DFT results

* titanium(III) nitride (space group Fm-3m, cubic), periodically ordered alloy containing 1 Zr_Ti per 8 Ti lattice sites, neutral Ti7ZrN8 cell of symmetry Fm-3m: r2SCAN (remark: good to about 1 Å³) volume change per Zr atom relative to the pure host 5.7 Å^3